Calculated properties

orthorhombic NaBiCdO<sub>4</sub> (Imma) was studied in r²SCAN + SOC, where its spin splitting ΔE<sub>VB</sub> equals 0.00 meV, its valence-band spin-splitting strength α<sub>v</sub> equals 0.00 eV Å, its conduction-band spin splitting equals 0.00 meV and its CB spin-splitting coefficient α equals 0.00 eV Å.

tetragonal Na<sub>3</sub>Li<sub>2</sub>I<sub>3</sub>Br<sub>2</sub> (I4/mmm) was studied in r²SCAN + SOC, where its spin splitting ΔE<sub>VB</sub> equals 0.00 meV, its valence-band spin-splitting strength α<sub>v</sub> equals 0.00 eV Å, its conduction-band spin splitting equals 0.00 meV and its CB spin-splitting coefficient α equals 0.00 eV Å.

Within r²SCAN + SOC, orthorhombic MgCdSnO<sub>4</sub> (Imma) is found to have a spin splitting ΔE<sub>VB</sub> of 0.00 meV, a valence-band spin-splitting strength α<sub>v</sub> of 0.00 eV Å, a conduction-band spin splitting of 0.00 meV and a CB spin-splitting coefficient α of 0.00 eV Å.

orthorhombic CsMoO<sub>2</sub>F<sub>3</sub> (Imma) was studied in r²SCAN + SOC, where its spin splitting ΔE<sub>VB</sub> equals 0.00 meV, its valence-band spin-splitting strength α<sub>v</sub> equals 0.00 eV Å, its conduction-band spin splitting equals 0.00 meV and its CB spin-splitting coefficient α equals 0.00 eV Å.

FrGaSe2 (C2/c) was studied in r²SCAN + SOC, where its spin splitting ΔE<sub>VB</sub> equals 0.00 meV, its valence-band spin-splitting strength α<sub>v</sub> equals 0.00 eV Å, its conduction-band spin splitting equals 0.00 meV and its CB spin-splitting coefficient α equals 0.00 eV Å.

Within r²SCAN + SOC, tetragonal KAc(CN<sub>2</sub>)<sub>2</sub> (I422) is found to have a spin splitting ΔE<sub>VB</sub> of 51 meV, a conduction-band spin splitting of 49 meV and a CB spin-splitting coefficient α of 0.31 eV Å.

monoclinic Ba<sub>2</sub>WO<sub>3</sub>F<sub>4</sub> (Cc) was studied in r²SCAN + SOC, where its spin splitting ΔE<sub>VB</sub> equals 1 meV, its conduction-band spin splitting equals 24 meV and its CB spin-splitting coefficient α equals 0.24 eV Å.

monoclinic Ca<sub>3</sub>Ga<sub>2</sub>Cl<sub>8</sub> (C2/m) was studied in r²SCAN + SOC, where its spin splitting ΔE<sub>VB</sub> equals 0.00 meV, its valence-band spin-splitting strength α<sub>v</sub> equals 0.00 eV Å, its conduction-band spin splitting equals 0.00 meV and its CB spin-splitting coefficient α equals 0.00 eV Å.

GeS2F12 (Pnnm) was studied in r²SCAN + SOC, where its spin splitting ΔE<sub>VB</sub> equals 0.00 meV, its valence-band spin-splitting strength α<sub>v</sub> equals 0.00 eV Å, its conduction-band spin splitting equals 0.00 meV and its CB spin-splitting coefficient α equals 0.00 eV Å.

Within r²SCAN + SOC, rhombohedral Tl<sub>2</sub>BaZnF<sub>6</sub> (R-3) is found to have a spin splitting ΔE<sub>VB</sub> of 0.00 meV, a valence-band spin-splitting strength α<sub>v</sub> of 0.00 eV Å, a conduction-band spin splitting of 0.00 meV and a CB spin-splitting coefficient α of 0.00 eV Å.

Within r²SCAN + SOC, C12H12N2O3 (P-1) is found to have a spin splitting ΔE<sub>VB</sub> of 0.00 meV, a valence-band spin-splitting strength α<sub>v</sub> of 0.00 eV Å, a conduction-band spin splitting of 0.00 meV and a CB spin-splitting coefficient α of 0.00 eV Å.

tetragonal KNaSeO<sub>4</sub> (I-4) was studied in r²SCAN + SOC, where its spin splitting ΔE<sub>VB</sub> equals 0.00 meV and its conduction-band spin splitting equals 0.00 meV.

La2Si4CN6 (Pnma) was studied in r²SCAN + SOC, where its spin splitting ΔE<sub>VB</sub> equals 0.00 meV, its valence-band spin-splitting strength α<sub>v</sub> equals 0.00 eV Å, its conduction-band spin splitting equals 0.00 meV and its CB spin-splitting coefficient α equals 0.00 eV Å.

tetragonal Ba<sub>4</sub>SnP<sub>4</sub> (P4<sub>2</sub>/nmc) was studied in r²SCAN + SOC, where its spin splitting ΔE<sub>VB</sub> equals 0.00 meV, its valence-band spin-splitting strength α<sub>v</sub> equals 0.00 eV Å, its conduction-band spin splitting equals 0.00 meV and its CB spin-splitting coefficient α equals 0.00 eV Å.

rhombohedral Ca<sub>3</sub>SnBr<sub>8</sub> (R-3m) was studied in r²SCAN + SOC, where its spin splitting ΔE<sub>VB</sub> equals 0.00 meV, its valence-band spin-splitting strength α<sub>v</sub> equals 0.00 eV Å, its conduction-band spin splitting equals 0.00 meV and its CB spin-splitting coefficient α equals 0.00 eV Å.

Within r²SCAN + SOC, monoclinic BGSe (Pc) is found to have a spin splitting ΔE<sub>VB</sub> of 6 meV, a valence-band spin-splitting strength α<sub>v</sub> of 0.16 eV Å, a conduction-band spin splitting of 0.00 meV and a CB spin-splitting coefficient α of 0.10 eV Å.

BaCO3 (C2/c) was studied in r²SCAN + SOC, where its spin splitting ΔE<sub>VB</sub> equals 0.00 meV, its valence-band spin-splitting strength α<sub>v</sub> equals 0.00 eV Å, its conduction-band spin splitting equals 0.00 meV and its CB spin-splitting coefficient α equals 0.00 eV Å.

monoclinic Ba<sub>3</sub>B<sub>2</sub>S<sub>6</sub> (C2/c) was studied in r²SCAN + SOC, where its spin splitting ΔE<sub>VB</sub> equals 0.00 meV, its valence-band spin-splitting strength α<sub>v</sub> equals 0.00 eV Å, its conduction-band spin splitting equals 0.00 meV and its CB spin-splitting coefficient α equals 0.00 eV Å.

monoclinic KCaPS<sub>4</sub> (P2<sub>1</sub>/m) was studied in r²SCAN + SOC, where its spin splitting ΔE<sub>VB</sub> equals 0.00 meV, its valence-band spin-splitting strength α<sub>v</sub> equals 0.00 eV Å, its conduction-band spin splitting equals 0.00 meV and its CB spin-splitting coefficient α equals 0.00 eV Å.

Within r²SCAN + SOC, trigonal K<sub>2</sub>LiRhH<sub>6</sub> (P-3m1) is found to have a spin splitting ΔE<sub>VB</sub> of 0.00 meV, a valence-band spin-splitting strength α<sub>v</sub> of 0.00 eV Å, a conduction-band spin splitting of 0.00 meV and a CB spin-splitting coefficient α of 0.00 eV Å.

triclinic C<sub>4</sub>H<sub>5</sub>N<sub>3</sub>BrCl (P-1) was studied in r²SCAN + SOC, where its spin splitting ΔE<sub>VB</sub> equals 0.00 meV, its valence-band spin-splitting strength α<sub>v</sub> equals 0.00 eV Å, its conduction-band spin splitting equals 0.00 meV and its CB spin-splitting coefficient α equals 0.00 eV Å.

Cs2NaBAs2 (C2/m) was studied in r²SCAN + SOC, where its spin splitting ΔE<sub>VB</sub> equals 0.00 meV, its valence-band spin-splitting strength α<sub>v</sub> equals 0.00 eV Å, its conduction-band spin splitting equals 0.00 meV and its CB spin-splitting coefficient α equals 0.00 eV Å.

hexagonal AuInS<sub>2</sub> (P6<sub>3</sub>/mmc) was studied in r²SCAN + SOC, where its spin splitting ΔE<sub>VB</sub> equals 0.00 meV, its valence-band spin-splitting strength α<sub>v</sub> equals 0.00 eV Å, its conduction-band spin splitting equals 0.00 meV and its CB spin-splitting coefficient α equals 0.00 eV Å.

monoclinic C<sub>4</sub>H<sub>4</sub>O<sub>2</sub> (P2<sub>1</sub>) was studied in r²SCAN + SOC, where its spin splitting ΔE<sub>VB</sub> equals 0.00 meV and its conduction-band spin splitting equals 0.00 meV.

Within r²SCAN + SOC, NaLi2AgS2 (Ibam) is found to have a spin splitting ΔE<sub>VB</sub> of 0.00 meV, a valence-band spin-splitting strength α<sub>v</sub> of 0.00 eV Å, a conduction-band spin splitting of 0.00 meV and a CB spin-splitting coefficient α of 0.00 eV Å.

orthorhombic gallium tantalate (Pna2<sub>1</sub>) was studied in r²SCAN + SOC, where its spin splitting ΔE<sub>VB</sub> equals 3 meV, its conduction-band spin splitting equals 0.00 meV and its CB spin-splitting coefficient α equals 0.07 eV Å.

Within r²SCAN + SOC, Rh2O3(II)-type aluminum oxide is found to have a spin splitting ΔE<sub>VB</sub> of 0.00 meV, a valence-band spin-splitting strength α<sub>v</sub> of 0.00 eV Å, a conduction-band spin splitting of 0.00 meV and a CB spin-splitting coefficient α of 0.00 eV Å.

orthorhombic Ca<sub>3</sub>Al<sub>2</sub>N<sub>4</sub> (P2<sub>1</sub>2<sub>1</sub>2<sub>1</sub>) was studied in r²SCAN + SOC, where its spin splitting ΔE<sub>VB</sub> equals 1 meV and its conduction-band spin splitting equals 0.00 meV.

Within r²SCAN + SOC, C10H22Cl4N2Pt (P21/c) is found to have a spin splitting ΔE<sub>VB</sub> of 0.00 meV, a valence-band spin-splitting strength α<sub>v</sub> of 0.00 eV Å, a conduction-band spin splitting of 0.00 meV and a CB spin-splitting coefficient α of 0.00 eV Å.

monoclinic CdIn<sub>2</sub>F<sub>8</sub> (C2/m) was studied in r²SCAN + SOC, where its spin splitting ΔE<sub>VB</sub> equals 0.00 meV, its valence-band spin-splitting strength α<sub>v</sub> equals 0.00 eV Å, its conduction-band spin splitting equals 0.00 meV and its CB spin-splitting coefficient α equals 0.00 eV Å.

Within r²SCAN + SOC, monoclinic Ba<sub>4</sub>SbTe<sub>2</sub>I (P2/m) is found to have a spin splitting ΔE<sub>VB</sub> of 0.00 meV, a valence-band spin-splitting strength α<sub>v</sub> of 0.00 eV Å, a conduction-band spin splitting of 0.00 meV and a CB spin-splitting coefficient α of 0.00 eV Å.

NH4Be2(BO3)F2 (R3) was studied in r²SCAN + SOC, where its spin splitting ΔE<sub>VB</sub> equals 13 meV and its conduction-band spin splitting equals 0.00 meV.